According to r2SCAN, an O atom (bonded to 3 Ga at 1.86 to 1.95 Å) (the higher in coupling of 2 such) in a-InGaO (In:Ga = 1:5) (defect-free quenched configuration #7) (remark: such values missed their lab check; a learned potential made the glass) has an electric quadrupole coupling constant C_Q of the O-17 nucleus of 5.37 MHz and an EFG asymmetry parameter η of 0.38. At the optB88-vdW on rev-vdW-DF2 geometries level, an ordered monolayer of the carboxylic acid C12H24O3 (R-COOH → RCOO* + H*, R = 11-hydroxyundecyl, H* on a surface anion) on bare rutile SnO<sub>2</sub>(110) (4.66 molecules/nm², 2 per cell) (remark: this kind of calculation missed its lab check; sensitive to the slab's thickness; such changes were mostly too negative; not every molecule is bonded to the surface; protons moved, so the layer isn't quite the equation's product) shows a work function shift ΔΦ on coating (vacuum-level step, excluding band bending) of -1.89 eV. At the rev-vdW-DF2//r2SCAN+rVV10 level, the reaction O-H* + SnBr4 → O-SnBr3* + HBr (first ligand exchange) on hydroxylated bixbyite In<sub>2</sub>O<sub>3</sub>(111) (3.4 bridging OH nm⁻²) (surface supercell of 1.78 nm²) (remark: not checked against measurements) shows an adsorption energy prior to reaction, negative for binding of -1.36 eV, a ΔE<sub>rxn</sub> from the separated reactants to the separated products of 0.19 eV, an energy of reaction from isolated reactants to isolated products, at the best site identified of -0.22 eV, an energy of reaction from isolated reactants to adsorbed products, before any product desorbs of -0.27 eV and an energy needed to release the adsorbed product into the gas phase of 0.46 eV. At the r2SCAN+rVV10 level, the reaction Al-O + H2 → Al-H + H-O of one molecule with one Al-O bond in Zr<sub>2</sub>Al<sub>2</sub>O<sub>7</sub> with an amorphous structure (at one 2.08 Å bond picked as typical, with the attacked Al bonded to 5 O, and the leaving O to 2 Al and 2 Zr at angles of 91°, 94° and 109° to the bond, before the molecule comes) (remark: a learned potential made the glass) shows a QTAIM charge of the attacked Al center of 2.49 e and an atoms-in-molecules (AIM) net charge of the leaving oxygen of -1.51 e. According to harmonic transition-state theory on rev-vdW-DF2, the Al(CH<sub>3</sub>)<sub>3</sub>* → Al(CH<sub>3</sub>)<sub>2</sub>* + CH<sub>3</sub>* step on a mixed Al/Rh-terminated RhAl(110) slab carrying 11.9 co-adsorbed F per nm² (A = 1.01 nm²) (remark: this method missed its lab check on clean surfaces' barriers; the layer has a lower arrangement that the search missed; the saddle has no imaginary mode on a rigid slab; the surface itself rearranges; counts from the reactant's rearranged layer; may include a further rebuilding of the surface; may be too fast, as any rise to the separated fragments isn't counted) has a log10(s<sub>r</sub>) at 300 °C, with s<sub>r</sub> the reactive sticking coefficient without blocking by the layer of 0.0. According to HSE06 on r2SCAN geometries, a Zn atom (bonded to 4 O; 2.86 Å from the defect) at interstitial H (charge -1; as H on metal; nearest metals Zn at 1.8 Å, Zn at 1.8 Å, Zn at 2.6 Å, Zn at 2.8 Å and Zn at 2.8 Å) in a-GaZnO (Ga:Zn = 1:5) (remark: such values missed their lab check; a learned potential made the glass; usually not the lowest form at this charge) has a ⁶⁷Zn NQCC (C_Q) of -17.7 MHz. According to r2SCAN on HSE06 geometries, Hf-site Sn next to Hf-site Si (SnHf–SiHf) in monoclinic hafnia (P2<sub>1</sub>/c) (charge -1, spin 1/2, about C1 symmetry, nucleus: O with 2 Hf at 2.04 to 2.06 Å and 1 Sn at 2.16 Å, 2.16 Å from the atom with the most spin) (remark: this charge is never the stable one; in a test radical the isotropic part was over 25% off the all-electron value) has a ¹⁷O A<sub>iso</sub> of -30.5 MHz and an axial component of the ¹⁷O hyperfine tensor, (A∥ − A<sub>iso</sub>)/2 of -8.05 MHz. According to transition-state theory on r2SCAN+rVV10, an individual sodium atom on otherwise adsorbate-free germanium (100) with rows of buckled dimers forming a p(2×2) structure (remark: this method missed its lab check on barriers; it lies within the top layers, so is no ordinary adatom; may depend on the cell and k-mesh) has a single-path hopping rate in the second most favourable direction at 25 °C of 1.5e+08 s⁻¹, a single-path hopping rate in the second most favourable direction at 100 °C of 9.4e+08 s⁻¹, a single-path hopping rate in the second most favourable direction at 250 °C of 7.6e+09 s⁻¹ and a single-path hopping rate in the second most favourable direction at 400 °C of 2.4e+10 s⁻¹. At the r2SCAN with HSE06 band edges level, bismuth on the aluminum site in ordered Sc₀.₁₂₅Al₀.₈₇₅N (Cm) (chemically ordered alloy, 2a site, 4 N neighbors, mean bond length 1.91 Å) (remark: spin-orbit coupling matters here, and is left out; the host's gap may be too narrow) shows a trap level E<sub>t</sub> − E<sub>v</sub> (1+/2+) of 1.68 eV, a trap depth E<sub>c</sub> − E<sub>t</sub> (1+/2+) of 3.67 eV, a trap level E<sub>t</sub> − E<sub>v</sub> (0/1+) of 2.33 eV, a trap depth E<sub>c</sub> − E<sub>t</sub> (0/1+) of 3.01 eV, a trap level E<sub>t</sub> − E<sub>v</sub> (1−/0) of 4.33 eV and a trap depth E<sub>c</sub> − E<sub>t</sub> (1−/0) of 1.01 eV. According to HSE06, Bi on B's site beside a vacancy of N in free-standing monolayer h-BN has a most stable charge state for E<sub>F</sub> at midgap of 0.00 e, a most positive thermodynamically stable charge of 1 e and a lowest stable charge state of -1 e. According to r2SCAN-D4/SMD//B3LYP-D4, the Si-N cleavage reaction in the SiN_x wet etch by aqueous HF (model cluster SiF<sub>3</sub>-N(SiH<sub>3</sub>)<sub>2</sub>) (6 additional explicit water molecules, 1 M etchant, associative mechanism) (remark: this method missed its lab check; ωB97M-V's Si-N barriers are far below those from measured etch rates) has a maximum Gibbs energy rise from the reactants or any minimum to a later transition state at 25 °C of 32.4 kJ/mol and a log10 of the Eyring rate constant per bond (s⁻¹) at 25 °C and 1 M etchant of 7.1. According to PBEsol, randomly distributed Co vacancies in Co<sub>2</sub>Si (dicobalt silicide) (Pnma) (3.1 per 100 lattice sites, i.e. 5% of the Co sublattice, ferromagnetic initialization) has a closest Si···Si contact of 2.89 Å, a d<sub>min</sub>(Si–Co) of 2.20 Å and a closest Co···Co contact of 2.38 Å. According to PBE0-D3(BJ)/SMD//B3LYP-D4, the reaction of NH<sub>2</sub>OH, via its O atom, with the SiO<sub>2</sub> cluster model Si(OSiH<sub>3</sub>)<sub>2</sub>F-OSiH<sub>3</sub> that breaks the Si–O bond in aqueous solution (3 additional explicit water molecules, 1 M etchant, associative mechanism) (remark: this method missed its lab check) has a G(reactant complex) − G(separated reactants) at 25 °C of 28.2 kJ/mol, a Gibbs free energy of the first transition state (Si-O bond formation) relative to the separated reactants at 25 °C of 45.9 kJ/mol, a ΔG for forming the first intermediate, an adduct, from the separate reactants at 25 °C of 19.9 kJ/mol, a Gibbs free energy of the second intermediate (adduct) relative to the separated reactants at 25 °C of 76.1 kJ/mol and a relative free energy of the product complex (PC) at 25 °C, with the sum of the isolated reactants set to zero of 27.7 kJ/mol. According to r2SCAN, gallium interstitial in amorphous LaAlO<sub>3</sub> (q = +1, ensemble mean over amorphous models, lowest-energy site in each) (remark: a learned potential made the glass) has a Q<sub>B</sub>(Ga) of 0.75 e and a total magnetic moment of 0.0 Bohr magnetons. According to r2SCAN+rVV10, Si(111):OH (1 ML OH on the top Si atoms) after substitution of 2.6 OH nm⁻² by Cl (cell area 1.15 nm²) (remark: from a provisional projection) has an average Cl–Si ICOHP of added Cl bonded to 1 Si of -6.66 eV and an avg. Cl-Si bond order from ICOBI, added Cl on 1 Si of 0.85. According to r2SCAN on HSE06 geometries, Hf-site Y next to a Si-on-Hf antisite (YHf–SiHf) in zircon-type hafnium silicate (charge 0, spin 1/2, about Cs symmetry, nucleus: O with 1 Si at 1.61 Å and 2 Hf at 2.12 to 2.27 Å, 2.7 Å from the atom with the most spin, mean of 2 alike) (remark: a lower, rearranged state exists; in a test radical the isotropic part was over 25% off the all-electron value) has a ¹⁷O A<sub>iso</sub> of -2.82 MHz and an axial component of the ¹⁷O hyperfine tensor, (A∥ − A<sub>iso</sub>)/2 of -6.59 MHz. According to LAK on r2SCAN geometries, an O atom (bonded to 2 In and 2 Ga; 2.94 Å from the defect) at an O vacancy holding two H (charge 0; as two H on metals; the missing O was bonded to 1 In and 2 Ga; nearest metals Ga at 2.1 Å, In at 2.1 Å, Ga at 2.4 Å, Ga at 3.2 Å and In at 3.7 Å) in non-crystalline In–Ga–Zn oxide with [In]:[Ga]:[Zn] = 3:2:1 (remark: such values missed their lab check; a learned potential made the glass) has an electric quadrupole coupling constant C_Q of the O-17 nucleus of -2.45 MHz. According to rev-vdW-DF2, Si<sub>2</sub>Cl<sub>6</sub>* on TaSi<sub>2</sub>(10-12) (Si-terminated) with 15.7 F per nm² pre-adsorbed (A = 1.53 nm²) (remark: the surface itself rearranges; the layer rearranges into a lower form than its reference; the layer has a lower arrangement that the search missed; the search may have missed a lower arrangement of the layer; may include a further rebuilding of the surface) has a r<sub>max</sub>(Cl–Si), adsorbate-internal bonds of 2.06 Å and a d(Si–Si) in the adsorbate of 2.35 Å. According to PW6B95-D3(BJ)//ωB97X-D3(BJ), the gas-phase ligand-exchange reaction RuF5 + Al(C2H5)3 → Ru(C2H5)F4 + Al(C2H5)2F (remark: not checked against measurements; DFT didn't confirm the whole path; spin-contaminated; part of the path wasn't followed, so the barrier may be higher) has a transition-state enthalpy at 298 K (relative to the separated reactants, quartet path) of -232.5 kJ/mol. According to r2SCAN, an O atom (bonded to 2 Ga and 2 Zn; to 2 Ga and 1 Zn without the defect; 3.21 Å from the defect) at an O vacancy with one H 2.8 Å away (charge -1; as H on metal; the missing O was bonded to 2 In, 1 Ga and 1 Zn; the metals nearest to the vacant site are In at 1.5 Å, In at 2.1 Å, Zn at 2.2 Å, Ga at 2.2 Å and Ga at 3.4 Å) in amorphous In-Ga-Zn oxide (In:Ga:Zn = 3:1:2) (remark: such values missed their lab check; a learned potential made the glass; metals trap two of the electrons, and in HSE06 such forms are almost never as stable as charge +1) has an electric quadrupole coupling constant C_Q of the O-17 nucleus of 2.32 MHz and an EFG asymmetry parameter η of 0.73. At the binary-encounter-Bethe (BEB) theory on G0W0 levels//ωB97X-D3(BJ) level, gaseous Sb(SiMe3)2 (name: bis(trimethylsilyl)antimony) (remark: not checked against measurements) shows an electron collisional ionisation rate coefficient in a Maxwellian plasma with kT_e = 2 eV of 1.7e-15 m³/s, an electron collisional ionisation rate coefficient in a Maxwellian plasma with kT_e = 3 eV of 1.1e-14 m³/s, an electron collisional ionisation rate coefficient in a Maxwellian plasma with kT_e = 5 eV of 5.8e-14 m³/s and an electron collisional ionisation rate coefficient in a Maxwellian plasma with kT_e = 10 eV of 2.6e-13 m³/s. At the r2SCAN level, an O atom (bonded to 4 Zn; 2.65 Å from the defect) at interstitial H (charge -1; as a hydroxyl; nearest metals Zn at 2.4 Å, Zn at 2.4 Å, Zn at 2.6 Å, Zn at 2.8 Å and In at 2.9 Å) in amorphous In-Zn oxide (In:Zn = 1:5) (remark: not checked against measurements; a learned potential made the glass; it may ionize in a larger cell; metals trap two of the electrons, and in HSE06 such forms are almost never as stable as charge +1; without the cell's charged background, about 0.2 eV higher per unit of positive charge; with the core hole its sign may differ) shows an initial-state ΔBE(O 1s) vs. the O mean in the defect-free film of 0.04 eV and an initial-state O 1s core-level binding energy shift relative to the same atom in the defect-free structure of 0.13 eV. At the BEEF-vdW on rev-vdW-DF2 geometries level, an ordered monolayer of the carboxylic acid C13H26O2 (R-COOH → RCOO* + ½ H2, R = dodecyl) on bare RuAl(110) (5.32 molecules per nm², 2 per cell) (remark: not checked against measurements; r2SCAN+rVV10's magnetism here may be an artefact) shows a SAM formation energy per molecule vs the unfunctionalized surface and gas-phase precursor (negative if exothermic) of -1.58 eV and a bare-surface work function Φ<sub>0</sub> of 4.91 eV. According to LDA, the polar Pca2₁ phase of Hf<sub>0.25</sub>Zr<sub>0.75</sub>O<sub>2</sub> with 6.25 cat.% La and compensating vacancies on 1.56% of O sites (unstressed, disorder represented by a single Zr<sub>23</sub>Hf<sub>7</sub>La<sub>2</sub>O<sub>63</sub> quasirandom cell) (remark: not checked against measurements) has a VRH bulk modulus of 211 GPa and a Hill-averaged shear modulus of 100 GPa. At the HISS level, Al on Zn's site near the interface of amorphous Al2O3 on amorphous InGaZn4O7 (1.5 Å into the amorphous InGaZn4O7 from interface 2, at a site bonded to 4 O) (remark: one site in one model; shallow levels aren't counted) shows a thermodynamically stable charge state for all Fermi levels in the gap of amorphous InGaZn<sub>4</sub>O<sub>7</sub> of 1 e. At the r2SCAN ΔSCF level, Hg on In's site in zinc-blende InP (F-43m) (charge -1, atom: P with 3 In at 2.53 Å and 1 Hg at 2.54 Å, 2.5 Å from the defect) (remark: such values missed their lab check, which had only other elements; one k-point can split like atoms by about 0.3 eV) shows a P 2p core-electron binding energy shift (ΔCEBE) relative to the pristine lattice of -0.43 eV, an initial-state contribution to the P 2p core-level shift relative to the perfect crystal of -0.39 eV and a ΔE<sub>B</sub>(P 2p) due to final-state effects (vs. the pristine host) of -0.04 eV. According to LAK on r2SCAN+rVV10 geometries, 2H-phase MoTe<sub>2</sub> (P63/mmc) with 12.5% substitution of V for Mo (dopant density 1.6×10²¹ cm⁻³) (layered bulk, neutral dopants in a periodic supercell, undoped r2SCAN+rVV10 lattice parameters, without SOC) (remark: not checked against measurements; its carriers are neither clearly free nor bound; the valence band edge is ill-defined) has a doping-induced valence-band-edge shift ΔE<sub>v</sub> for the lowest split component (minority spin) of -0.477 eV, a spectral weight of the lowest-lying minority-spin level derived from the valence-band edge of 18 %, a shift of the second-lowest minority-spin VBM-derived level upon doping of 0.254 eV and a minority-spin spectral weight of the second-lowest level of the split valence band edge of 80 %. According to HISS + transition-state theory with a kT/h prefactor, a Si dangling bond (backed by three C) near the interface of SiO2 on the polar faces of 4H-SiC (model 3) (0.6 Å into the 4H-SiC from interface 1, the Si face, (0001), of 4H-SiC against SiO2, total charge 0, reaction: Si-H → bare Si + H on a nearby anion) (remark: one path at one site in one model; the same calculation in HSE06 missed its lab check) has a log10 k<sub>f</sub> (k<sub>f</sub> in s⁻¹, ZPE-corrected) at 125 °C of -30.9 and a log10 k<sub>f</sub> (k<sub>f</sub> in s⁻¹, ZPE-corrected) at 400 °C of -12.8. At the HSE06 on r2SCAN geometries level, an O atom (bonded to 3 In and 1 Zn; 3.53 Å from the defect) at an O vacancy holding two H (charge 0; as two H on metals; the missing O was bonded to 1 In, 1 Ga and 1 Zn; nearest metals Ga at 1.7 Å, Zn at 2.0 Å, In at 2.6 Å, Zn at 3.0 Å and In at 3.6 Å) in InGaZnO<sub>4</sub> in a low-density amorphous state at 5.24 g/cm³ (remark: such values missed their lab check; a learned potential made the glass; includes a lasting rearrangement of the glass) shows an electric quadrupole coupling constant C_Q of the O-17 nucleus of -2.46 MHz. According to binary-encounter-Bethe (BEB) theory on Hartree-Fock orbitals with an ωB97M-V threshold, gaseous Te(NMe2)2 (name: bis(dimethylamido)tellurium) (remark: this method missed its lab check) has a maximum total ionisation cross section by electron impact of 20.2 Å². At the r2SCAN level, TiO<sub>2</sub> (titanium dioxide) (P4<sub>2</sub>/mnm) (rutile-type, (110)[001] shear, all other stress components relaxed) (remark: past the first instability in r2SCAN) shows a separation of the titanium–oxygen neighbours most extended by the load when sheared to 24.5% strain of 2.153 Å, a separation of the titanium–oxygen neighbours most extended by the load when sheared to 26.2% strain of 2.188 Å and a separation of the titanium–oxygen neighbours most extended by the load when sheared to 28% strain of 2.228 Å. According to r2SCAN+rVV10, the reaction Ge-Se + HCl → Ge-Cl + H-Se of one molecule with one Ge-Se bond in amorphous GeSe2 (at one 2.35 Å bond picked as typical, with the attacked Ge bonded to 4 Se, and the leaving Se to 2 Ge at an angle of 107° to the bond) (remark: this method missed its lab check on reaction energies; a learned potential made the glass) has a reaction energy relative to the gas-phase molecule and the pristine glass (negative = exothermic) of 0.40 eV.